Simulation summary

PET-OMAD-S (machine-learned potential) predicts that ZrSn in P4/mmm has an energy of formation of -0.48 eV per atom. MACE-MPA-0 (machine-learned potential) predicts that La3YCo4 in Imm2 has a shear modulus (Hill average) of 19.62 GPa, a Young's modulus (Hill average) of 53.81 GPa, a highest zone-centre vibration of the computed cell of 281.3 cm⁻¹, an energy of mixing from LaCo and YCo in the P63/mmc structure of 3.201 meV/atom, a Poisson's ratio (Hill average) of 0.372 and a longitudinal speed of sound in a polycrystal of 3.696 km/s. GGA-PBEsol predicts that CaAsN in P21/m has an energy of formation of -0.71 eV per atom. GGA-PBEsol predicts that V6Mo3W in Amm2 has a volume of 13.8 Å³ per atom. GGA-PBEsol predicts that Gd6TeO12 in R-3 has an elastic constant C33 of 247.1 GPa, an elastic constant C44 of 70.44 GPa, a largest spin moment on one atom of 6.835 μB, a Poisson's ratio (Hill average) of 0.300, a longitudinal speed of sound in a polycrystal of 5.472 km/s and a transverse speed of sound in a polycrystal of 2.923 km/s. PET-OMat-S (machine-learned potential) gives Be2Sn2P3Sb in C2 a volume of 22.0 Å³ per atom. GGA-PBEsol gives CrC2 in P6/mmm (remark: not the ground state) a lowest optical phonon at the zone centre (negative if imaginary) of -588.9 cm⁻¹. PET-OMAD-S (machine-learned potential) predicts that ScInS2 in R-3m has a shear modulus (Hill average) of 29.19 GPa, a Young's modulus (Hill average) of 73.81 GPa, an energy relative to the R3m structure of -6.43 meV/atom, a Poisson's ratio (Hill average) of 0.264, a longitudinal speed of sound in a polycrystal of 4.598 km/s and a transverse speed of sound in a polycrystal of 2.603 km/s. HSE predicts that Zr2WV3 in R-3m has a bulk modulus of 175 GPa. OFR2 predicts that NiSiGe in Pmn21 has a volume of 14.3 Å³ per atom. BEEF-vdW predicts that HfSn2 in I4/mmm (remark: doubtful: it includes the strain energy of another functional's geometry) has an energy of formation of -0.10 eV per atom. PBEsol on HSE06 bands with spin–orbit coupling predicts that KLiZnS2 in I-4m2 has an electron mobility at 300 K (mean over directions) of 101.4 cm²/(V s), an electron mobility at 300 K (in the basal plane) of 112.3 cm²/(V s) and an electron mobility at 300 K (along c) of 79.63 cm²/(V s). vdW-DF3-opt2 gives Hg3ZnS4 in Amm2 (at p = 2 GPa) (remark: without LO-TO splitting) a top optical phonon of 308 cm⁻¹. HSE predicts that LaRhGa3 in I4mm has a density of states within about 0.2 eV of the Fermi level of 0.500 states/eV per atom. HSE predicts that ZrNb5 in Cmmm (remark: doubtful: it includes the strain energy of another functional's geometry) has an energy of formation of 0.07 eV per atom. PET-OMAD-S (machine-learned potential) gives Mg2PtSi2 in P4/mbm a lowest optical phonon at the zone centre (negative if imaginary) of 30.38 cm⁻¹. DD-r2SCANH gives Ra2LaSbO6 in R-3 (uniaxial strain ε = -1.5% along [11-20]) a calculated band gap of 6.84 eV. r²SCAN gives Ge2C3 in I-4m2 a volume of 10.6 Å³ per atom. HISS gives FeCu4S4 in I-42m a density of states within about 0.2 eV of the Fermi level of 0.255 states/eV per atom, a spin polarisation near the Fermi level of 90.96 % and a largest spin moment on one atom of 3.692 μB. SCAN gives ScNiAs in F-43m (in the ScPdAs lattice) a calculated band gap of 0.56 eV. DFT-LDA gives Ge3S2Se4 in P-3m1 a lowest optical phonon at the zone centre (negative if imaginary) of 21.06 cm⁻¹. optB86b-vdW predicts that IrSnSe4 in C2/m (+0.8% equibiaxial strain in (100)) has a density of states within about 0.2 eV of the Fermi level of 0.651 states/eV per atom. GGA-PBEsol gives WPtRu in P4/nmm (in the WPtCu lattice) (remark: doubtful) a Drude plasma energy (along c) of 2.718 eV. MACE-MPA-0 (machine-learned potential) predicts that rutile vanadium dioxide (at p = 4.5 GPa) (remark: without LO-TO splitting) has a top optical phonon of 721 cm⁻¹. In the lab, VO2 (low-temperature phase, P21/c) at ambient pressure shows a highest zone-centre phonon of 710 cm⁻¹ (infrared-active, E perpendicular to a_m, infrared spectroscopy).